Computed values

Compound & Space group & System & Method & Remark & Result \\
\hline
m-HfO2 & - & substitutional manganese impurity at the hafnium site, total spin moment of 3 μB in the 0 charge state and 4 μB in the -1 charge state & DD-r²SCAN & the host also self-traps holes; such barriers missed their lab check, and real ones can be far lower & Marcus hole-capture barrier, q = -1 0.15 eV \\
wurtzite GaN & #186 & substitutional tin impurity at the gallium site paired with a gallium vacancy, total spin moment of 3 μB in the +1 charge state and 2 μB in the 0 charge state & r2SCAN meta-GGA & the spin is unsure; the carrier moves to other atoms on the way, and a lower barrier may exist; such barriers missed their lab check, and real ones can be far lower & Marcus activation energy for electron capture by the defect in charge state +1 1.58 eV \\
wurtzite ZnO & #186 & substitutional nitrogen impurity at the oxygen site, total spin moment of 2 μB in the +3 charge state and 1 μB in the +2 charge state & HISS & one charge is never the lowest (negative U); such barriers missed their lab check, and real ones can be far lower & Marcus activation energy for electron capture by the defect in charge state +3 0.08 eV; ΔEb for hole capture, q = +2 (classical, from potential energy curves along the configuration coordinate) 0.00 eV; Marcus hole-capture barrier, q = +2 0.00 eV \\
α-quartz SiO2 & P3221 & As on Si's site, net spin 0 μB at charge +1 and 1 μB at charge 0 & HISS & one charge is never the lowest (negative U); other motions may carry the capture; such barriers missed their lab check, and real ones can be far lower & Marcus activation energy for electron capture by the defect in charge state +1 0.04 eV \\
β-Si3N4 & P63/m & P on Si's site next to interstitial H, net spin 1 μB at charge +1 and 0 μB at charge 0 & HSE06 hybrid DFT & it has rearranged away from the named sites; one charge is never the lowest (negative U); such barriers missed their lab check, and real ones can be far lower & Marcus activation energy for electron capture by the defect in charge state +1 2.15 eV; Marcus hole-capture barrier, q = 0 0.00 eV \\
zinc-blende Si0.5Ge0.5 & - & vanadium in an interstitial position, ordered-alloy cell, spin magnetization 2 μB with defect charge +1 and 1 μB with defect charge 0, defect charge +1 taken in a metastable atomic arrangement & HSE06 hybrid DFT & a lower electronic state was found; the spin is unsure; the carrier changes its orbital on the way; such barriers missed their lab check, and real ones can be far lower & Marcus activation energy for electron capture by the defect in charge state +1 0.01 eV; Marcus hole-capture barrier, q = 0 1.50 eV \\
c-In2O3 & - & substitutional iron impurity at the indium site, 6-coordinate In site, mean In–O bond length 2.19 Å, spin-only moments 4 μB (charge +1) and 5 μB (charge 0) & r2SCAN meta-GGA & from an extrapolated curve; such barriers missed their lab check, and real ones can be far lower & Marcus activation energy for electron capture by the defect in charge state +1 0.00 eV \\
beta-Ga2O3 & - & substitutional lithium impurity at the gallium site, 6-fold O-coordinated Ga site, mean distance 2.00 Å, total magnetic moment 1 μB for q = -1 and 0 μB for q = -2, metastable configuration for q = -1 & HISS & the host also self-traps holes; such barriers missed their lab check, and real ones can be far lower & Marcus hole-capture barrier, q = -2 0.07 eV \\
wurtzite AlN & P63mc & Ru on Al's site, net spin 1 μB at charge +2 and 0 μB at charge +1 & DD-r²SCAN & such barriers missed their lab check, and real ones can be far lower & Marcus hole-capture barrier, q = +1 0.16 eV \\
Si-I & - & rhodium substitutional, total spin moment of 0 μB in the +1 charge state and 1 μB in the 0 charge state & r2SCAN meta-GGA & the carrier changes its orbital on the way; such barriers missed their lab check, and real ones can be far lower & Marcus hole-capture barrier, q = 0 0.21 eV \\
4H-SiC & P63mc & Ir on Si's site, on the hexagonal site of Si, net spin 1 μB at charge 0 and 2 μB at charge -1 & HSE06 hybrid DFT & such barriers missed their lab check, and real ones can be far lower & Marcus activation energy for electron capture by the defect in charge state 0 0.25 eV \\
monoclinic ZrO2 & P21/c & Os on Zr's site, net spin 3 μB at charge +1 and 2 μB at charge 0 & HSE06 hybrid DFT & such barriers missed their lab check, and real ones can be far lower & Marcus activation energy for electron capture by the defect in charge state +1 0.83 eV \\